First-principles data

FeIrB (Fdd2)
functional: DFT-r2SCAN
minimum Ir–B interatomic distance: 2.08 Å
minimum Fe–B interatomic distance: 2.19 Å

FrTe2Y (R-3m)
functional: r2SCAN+rVV10
Bader volume averaged over Fr sites: 43.8 Å³
Bader volume averaged over Y sites: 16.8 Å³
Bader volume averaged over Te sites: 49.2 Å³